r2SCAN+SOC run on MgScAu2 (Fm-3m), (110) surface, 7.0 Å film finished: calculated energy gap = 0.0 eV
LC-ωPBE run on AsCs2PSr2 (P4mm), Si incorporated on the As sublattice, 25% Si-doped finished: calculated width of the largest electronic gap close to EF = 5.568 eV, calculated HOMO-LUMO gap = 5.568 eV, total spin moment ms of the cell = 1 μ_B
HSE06 run on vanadium ditelluride (P-3m1), Zr incorporated on the vanadium sublattice, substituted fraction x = 1/9 finished: near-Fermi-level density of states (DOS, window half-width ≈ 0.4 eV) = 0.387 states/eV per atom, DOS spin polarization near EF = 35.93 %, total spin moment ms of the cell = 12.46 μ_B, maximum local spin moment = 1.957 μ_B
r2SCAN+rVV10 run on CdCl6InTi (P312) finished: calculated energy gap = 0.6 eV